DFT results

Within LAK on r2SCAN geometries, a Zn atom (bonded to 5 O; 2.66 Å from the defect) at interstitial H (charge +1; as a hydroxyl; nearest metals Ga at 2.5 Å, Zn at 2.6 Å, Zn at 2.7 Å, In at 2.7 Å and Zn at 3.1 Å) in amorphous InGaZnO4 (remark: such values missed their lab check; a learned potential made the glass) is found to have a ⁶⁷Zn NMR quadrupolar coupling parameter C_Q of 13.9 MHz.